1. non-crystalline La$_2$Si$_2$O$_7$, reaction Si-O + H2 → Si-H + H-O of one molecule with one Si-O bond, scission of one typical 1.63 Å bond, first shell of attacked Si: 4 O, of departing O: 1 Si + 2 La, O-centered angles involving this bond 103° and 134°: transition-state theory on r2SCAN+rVV10 (remark: not checked against measurements; a learned potential made the glass; other bonds change too; the highest of 2 saddles; includes the molecule's move from another atom, where it may react more easily; no tunnelling or back reaction) log10 of the prefactor in s⁻¹ (including the zero-point term, 25 °C) 12.7, log10 of the prefactor in s⁻¹ (including the zero-point term, 400 °C) 12.7, log10 of the prefactor in s⁻¹ (including the zero-point term, 900 °C) 12.6
2. hydrogenated amorphous silicon carbon nitride (SiCN:H) with 21 at.% H (model composition Si$_{46}$N$_{32}$C$_{26}$H$_{28}$), reaction Si-H + HBr → Si-Br + H2 of one molecule with one Si-H bond, for a single 1.5 Å bond judged typical, the attacked silicon binding hydrogen at 1.50 Å and three carbon atoms at 1.78, 1.82 and 1.97 Å, the leaving hydrogen binding 1 Si: transition-state theory on r2SCAN+rVV10 (remark: not checked against measurements; the glass is a bond-switching model; other bonds change too; no tunnelling or back reaction) log10 of the prefactor in s⁻¹ (including the zero-point term, 25 °C) 12.2, log10 of the prefactor in s⁻¹ (including the zero-point term, 400 °C) 12.4, log10 of the prefactor in s⁻¹ (including the zero-point term, 900 °C) 12.6
3. non-crystalline Si$_2$N$_2$O, reaction Si-N + H2S → Si-SH + H-N of one molecule with one Si-N bond, a 1.87-Å bond chosen so that both the transition state and the product are low in energy, with 1 O and 3 N on the attacked Si and 3 Si on the leaving N at 89° and 153° to the bond: transition-state theory on r2SCAN+rVV10 (remark: not checked against measurements; a learned potential made the glass; a higher saddle may lie on the way; no tunnelling or back reaction) log10 of the prefactor in s⁻¹ (including the zero-point term, 900 °C) 12.5
4. non-crystalline Ga$_2$O$_3$, reaction Ga-O + HF → Ga-F + H-O of one molecule with one Ga-O bond, single 1.84 Å bond picked for low TS energy, attacked Ga 4-fold coordinated by O, leaving O 3-fold coordinated by Ga with its other bonds at 94° and 118° to this one: transition-state theory on r2SCAN+rVV10 (remark: not checked against measurements; a learned potential made the glass; the attacked bond doesn't fully break; no tunnelling or back reaction) log10 of the prefactor in s⁻¹ (including the zero-point term, 25 °C) 13.2, log10 of the prefactor in s⁻¹ (including the zero-point term, 400 °C) 12.9, log10 of the prefactor in s⁻¹ (including the zero-point term, 900 °C) 12.8
5. Si$_{40}$O$_{40}$N$_{18}$C$_{10}$H$_{14}$ model of amorphous SiOCN with 11 at.% hydrogen, reaction Si-N + CH3OH → Si-OCH3 + H-N of one molecule with one Si-N bond, at a representative 1.78 Å Si–N bond, attacked Si coordinated by 1 O, 2 N and 1 C, leaving N by 3 Si at 109° and 126° to the bond: transition-state theory on r2SCAN+rVV10 (remark: not checked against measurements; the glass is a bond-switching model; the attacked bond doesn't fully break; a higher saddle may lie on the way; no tunnelling or back reaction) log10 of the prefactor in s⁻¹ (including the zero-point term, 900 °C) 12.6
6. porous organosilicate glass (SiCOH) with a CH3:Si ratio of 2:3 (Si$_{27}$C$_{18}$O$_{45}$H$_{54}$ model), reaction Si-O + CH3OH → Si-OCH3 + H-O of one molecule with one Si-O bond, for one representative 1.62 Å Si–O bond, attacked Si coordinated by 3 O and 1 C, leaving O by 2 Si, Si–O–Si angle 139°: transition-state theory on r2SCAN+rVV10 (remark: not checked against measurements; the glass is a bond-switching model; no tunnelling or back reaction) log10 of the prefactor in s⁻¹ (including the zero-point term, 25 °C) 12.3, log10 of the rate constant in s⁻¹ (once the molecule is beside the bond, 400 °C) -2.7, log10 of the rate per bond in s⁻¹ (in equilibrium with the gas at 1 bar, 400 °C) -7.2, log10 of the prefactor in s⁻¹ (including the zero-point term, 400 °C) 11.6, log10 of the rate constant in s⁻¹ (once the molecule is beside the bond, 900 °C) 3.1, log10 of the rate per bond in s⁻¹ (in equilibrium with the gas at 1 bar, 900 °C) -2.3
7. non-crystalline TiO$_2$, reaction Ti-O + CH3OH → Ti-OCH3 + H-O of one molecule with one Ti-O bond, single reaction site picked for a low TS: breaking bond 1.84 Å, first shell of attacked Ti 6 O, first shell of leaving O 2 Ti, angle at leaving atom 101°: transition-state theory on r2SCAN+rVV10 (remark: not checked against measurements; a learned potential made the glass; other bonds change too; no tunnelling or back reaction) log10 of the prefactor in s⁻¹ (including the zero-point term, 25 °C) 13.2, log10 of the prefactor in s⁻¹ (including the zero-point term, 400 °C) 13.1, log10 of the prefactor in s⁻¹ (including the zero-point term, 900 °C) 13.1
8. amorphous As2Se3, reaction As-Se + HF → As-F + H-Se of one molecule with one As-Se bond, at one 2.41 Å bond picked for a low transition state, with the attacked As bonded to 3 Se, and the leaving Se to 2 As at an angle of 89° to the bond: transition-state theory on r2SCAN+rVV10 (remark: not checked against measurements; a learned potential made the glass; no tunnelling or back reaction) log10 of the prefactor in s⁻¹ (including the zero-point term, 900 °C) 12.9
9. organosilicate glass (SiCOH) with one methyl group to each Si (modelled as Si22C22O33H66), reaction Si-CH3 + H2S → Si-SH + CH4 of one molecule with one Si-CH3 bond, at one 1.84 Å bond picked as typical, with the attacked Si bonded to O at 1.63, O at 1.63, O at 1.63 and C at 1.84 Å, and the leaving C to 3 H and 1 Si at angles of 111°, 111° and 111° to the bond: transition-state theory on r2SCAN+rVV10 (remark: not checked against measurements; the glass is a bond-switching model; no tunnelling or back reaction) log10 of the prefactor in s⁻¹ (including the zero-point term, 900 °C) 11.6
10. amorphous Si4O5N2, reaction Si-O + HCl → Si-Cl + H-O of one molecule with one Si-O bond, at one 1.64 Å bond picked for a low transition state and for a low product, with the attacked Si bonded to 3 O and 1 N, and the leaving O to 2 Si at an angle of 94° to the bond: transition-state theory on r2SCAN+rVV10 (remark: not checked against measurements; a learned potential made the glass; no tunnelling or back reaction) log10 of the prefactor in s⁻¹ (including the zero-point term, 900 °C) 11.7
11. SiOₓ glass (x = 1.75, simulated as Si$_{40}$O$_{70}$), reaction Si-Si + HBr → Si-Br + H-Si of one molecule with one Si-Si bond, one bond (d = 2.3 Å) picked for its low-lying product, attacked Si with 3 O and 1 Si neighbours, leaving Si with 3 O and 1 Si neighbours at 110°, 110°, 111° to the bond: transition-state theory on r2SCAN+rVV10 (remark: not checked against measurements; the glass is a bond-switching model; other bonds change too; no tunnelling or back reaction) log10 of the prefactor in s⁻¹ (including the zero-point term, 900 °C) 13.0
12. non-crystalline MgSiO$_3$, reaction Si-O + HBr → Si-Br + H-O of one molecule with one Si-O bond, for one 1.64 Å Si–O bond chosen for a low-energy transition state, attacked Si bonded to 4 O, leaving O bonded to 2 Si and 1 Mg at 124° and 130° to that bond: transition-state theory on r2SCAN+rVV10 (remark: not checked against measurements; a learned potential made the glass; other bonds change too; includes the molecule's move from another atom, where it may react more easily; rough, as the saddle's unstable mode wasn't resolved; no tunnelling or back reaction) log10 of the prefactor in s⁻¹ (including the zero-point term, 25 °C) 11.8, log10 of the prefactor in s⁻¹ (including the zero-point term, 400 °C) 12.3, log10 of the prefactor in s⁻¹ (including the zero-point term, 900 °C) 12.5